Calculated properties

crystal & system & functional & remark & thermochemical threshold energy at 0 K [eV] \\
\hline
gas-phase dissociative electron attachment e⁻ + GaCl2(iPr-amd) → GaCl2 + iPr-amd⁻ & iPr-amd: N,N'-diisopropylacetamidinato & ωB97M-V//ωB97X-D3(BJ) & not checked against measurements & 2.37 \\
Nb(tBu)F4 + e⁻ → NbF4⁻ + •C(CH3)3 (DEA, gas phase) & - & PBE0-D3(BJ)//ωB97X-D3(BJ) & not checked against measurements & 0.52 \\
gas-phase ion-pair formation e⁻ + VCp(OH) → V(OH)⁺ + Cp⁻ + e⁻ & - & r2SCAN-D4//ωB97X-D3(BJ) & not checked against measurements & 9.71 \\
gas-phase dissociative electron attachment e⁻ + VCl3(OSiMe3) → VCl2(OSiMe3)⁻ + Cl & - & PBE0-D3(BJ)//ωB97X-D3(BJ) & not checked against measurements & 1.02 \\
the gas-phase dissociative electron attachment e⁻ + LaCp2(SH) → LaCp(SH)⁻ + Cp & - & PBE0-D3(BJ)//ωB97X-D3(BJ) & not checked against measurements & 3.53 \\
TeCl⁻ formation through loss of neutral NiPr2 in DEA to gaseous TeCl(NiPr2) & - & r2SCAN-D4//ωB97X-D3(BJ) & not checked against measurements & -0.43 \\
electron-induced cleavage of a free Cr(CO)5(OH2) molecule into neutral Cr(CO)4(OH2), the CO⁺ fragment ion and 2 outgoing electrons & - & PBE0-D3(BJ)//ωB97X-D3(BJ) & not checked against measurements & 15.48 \\
gas-phase dissociative ionization e⁻ + CoCp(CO)(thf) → CoCp(CO)⁺ + THF + 2 e⁻ & thf: tetrahydrofuran & B2GP-PLYP-D3(BJ)//ωB97X-D3(BJ) & not checked against measurements; a ground state's spin is unsure; spin-contaminated & 7.56 \\
gas-phase dissociative electron attachment e⁻ + WF6(thf) → WF5(thf)⁻ + F & thf: tetrahydrofuran & ωB97M-V//ωB97X-D3(BJ) & not checked against measurements & 2.03 \\
the gas-phase dissociative ionization e⁻ + SiCl3(iPr-amd) → SiCl2(iPr-amd) + Cl⁺ + 2 e⁻ & iPr-amd: N,N'-diisopropylacetamidinato & B2GP-PLYP-D3(BJ)//ωB97X-D3(BJ) & not checked against measurements & 17.37 \\
gas-phase dissociative ionization e⁻ + W(O)Et4 → WEt4 + O⁺ + 2 e⁻ & - & PBE0-D3(BJ)//ωB97X-D3(BJ) & not checked against measurements & 20.07 \\
gas-phase dissociative electron attachment e⁻ + Fe(iPr-amd)2 → Fe(iPr-amd) + iPr-amd⁻ & iPr-amd: N,N'-diisopropylacetamidinato & B2GP-PLYP-D3(BJ)//ωB97X-D3(BJ) & not checked against measurements; a ground state's spin is unsure & 2.45 \\
the gas-phase dissociative electron attachment e⁻ + SbCl3(NMe3) → SbCl2(NMe3) + Cl⁻ & - & PBE0-D3(BJ)//ωB97X-D3(BJ) & not checked against measurements & -0.04 \\
gas-phase dissociative ionization e⁻ + Y(vinyl)3 → Y(vinyl)2⁺ + C2H3 + 2 e⁻ & - & B2GP-PLYP-D3(BJ)//ωB97X-D3(BJ) & not checked against measurements & 8.84 \\
gas-phase dissociative ionization e⁻ + MoO2Cl2(thf) → MoO2Cl2 + THF⁺ + 2 e⁻ & thf: tetrahydrofuran & r2SCAN-D4//ωB97X-D3(BJ) & not checked against measurements & 9.45 \\
the gas-phase ion-pair formation e⁻ + Ga(SiCl3)Cl2 → GaCl2⁻ + SiCl3⁺ + e⁻ & - & CCSD(T)//ωB97X-D3(BJ) & not checked against measurements & 7.65 \\
gas-phase dissociative ionization e⁻ + InMe2(nBu) → InMe2⁺ + nBu + 2 e⁻ & - & CCSD(T)//ωB97X-D3(BJ) & not checked against measurements & 8.45 \\
gas-phase dissociative electron attachment e⁻ + Y(OH)(OEt)2 → Y(OH)(OEt)⁻ + OEt & - & PBE0-D3(BJ)//ωB97X-D3(BJ) & not checked against measurements; a structure keeps a stray imaginary mode & 3.80 \\
the gas-phase ion-pair formation e⁻ + PMe2Ph → PMePh⁺ + CH3⁻ + e⁻ & - & CCSD(T)//ωB97X-D3(BJ) & not checked against measurements & 10.13 \\
the gas-phase dissociative electron attachment e⁻ + ZnEt(iPr) → Zn(iPr)⁻ + C2H5 & - & CCSD(T)//ωB97X-D3(BJ) & not checked against measurements & 2.01 \\
gas-phase dissociative electron attachment e⁻ + Mn(OH)(Me-amd) → Mn(Me-amd)⁻ + OH & Me-amd: N,N'-dimethylacetamidinato & r2SCAN-D4//ωB97X-D3(BJ) & not checked against measurements & 4.09 \\
gas-phase dissociative ionization e⁻ + V(NHMe)4 → V(NHMe)3⁺ + NHMe + 2 e⁻ & - & r2SCAN-D4//ωB97X-D3(BJ) & not checked against measurements & 9.10 \\
gas-phase ion-pair formation e⁻ + LaCl3(PMe3) → LaCl2(PMe3)⁺ + Cl⁻ + e⁻ & - & r2SCAN-D4//ωB97X-D3(BJ) & not checked against measurements & 6.91 \\
gas-phase dissociative ionization e⁻ + Co(CO)2(NO)(SMe2) → Co(CO)2(NO)⁺ + Me2S + 2 e⁻ & - & B2GP-PLYP-D3(BJ)//ωB97X-D3(BJ) & not checked against measurements & 8.62 \\